HfSn$_{2}$S$_{3}$Se$_{3}$ (space group P3m1, #156); r2SCAN+D3(BJ); ΔH$_{f}$ -0.9 eV atom⁻¹
Sr-Pd compound Sr$_{2}$Pd (space group Fm$\bar{3}$m, #225); r²SCAN; ΔH$_{f}$ -0.4 eV atom⁻¹
ordered W$_{1.5}$Mo$_{0.5}$CSi (space group P3m1, #156); PBEsol; ΔH$_{f}$ -0.1 eV atom⁻¹
In2SbSe (space group P4/mmm); MS-B86bl; ΔH$_{f}$ -0.2 eV atom⁻¹
ReMo$_{2}$S$_{4}$SeTe (space group Cm, #8); r2SCAN+D3(BJ); ΔH$_{f}$ -0.7 eV atom⁻¹
CdAlPS (space group R3m); PBEsol; ΔH$_{f}$ -0.6 eV atom⁻¹
In2Ga2NSb3 (space group Pmm2); PBEsol; ΔH$_{f}$ 0.1 eV atom⁻¹
MoGeSi (space group C2/m); LDA (remark: doubtful: it includes the strain energy of another functional's geometry); ΔH$_{f}$ -0.4 eV atom⁻¹